DFT results

In<sub>2</sub>AlAs<sub>3</sub> (space group Cc, monoclinic) was studied in HSE06@PBE, where its calculated E<sub>g</sub> (direct) equals 1.054 eV.

A 2D form of Ge<sub>2</sub>BiSb<sub>3</sub>Te<sub>8</sub> was studied in PBE (remark: doubtful), where its electron affinity (EA) equals 4.28 eV.

Within r²SCAN, fcc Cu is found to have a N(E) within ~0.2 eV of E<sub>F</sub> of 0.283 states/eV per atom, a ⟨v<sub>F</sub>⟩ of 11.53 10⁵ m/s, a G<sub>H</sub> of 57.07 GPa, a VRH-averaged elastic modulus E of 153.1 GPa, a c<sub>11</sub> of 198.2 GPa and a c<sub>12</sub> of 142.0 GPa. When it is measured, the shear modulus is 46 GPa (298 K, annealed), the Young's modulus is 120 GPa (293 K, soft), the C11 is 176.2 GPa (fcc) and the C12 is 125 GPa (fcc).

Within PBE, L10 MnPd (space group P4/mmm, tetragonal) (+4.5% shear strain between [100] and [001]) is found to have a N(E) within ~0.4 eV of E<sub>F</sub> of 0.464 states/eV per atom, a maximum atom-resolved spin moment of 3.811 Bohr magnetons, a strain-induced change in total energy of 8.481 meV/atom and a shear stress τ of 4.100 GPa. As measured, unstrained MnPd (CuAuI type, P4/mmm) has an ordered moment of 4.4 μB (for Mn, 298 K, neutron diffraction).